Calculated properties

At the r²SCAN level, an O atom (bonded to 2 In and 2 Zn; 3.99 Å from the defect) at an O vacancy holding one H (charge -1; as H on metal; the missing O was bonded to 1 In, 1 Ga and 1 Zn; nearest metals In at 1.5 Å, Ga at 1.6 Å, Ga at 2.6 Å, Ga at 3.5 Å and Ga at 3.6 Å) in amorphous InGaZnO4 (remark: such values missed their lab check; a learned potential made the glass; the structure isn't a minimum in HSE06; metals trap two of the electrons, and in HSE06 such forms are almost never as stable as charge +1) shows a quadrupole coupling C_Q of ¹⁷O of 2.17 MHz and a field-gradient asymmetry η of 0.09.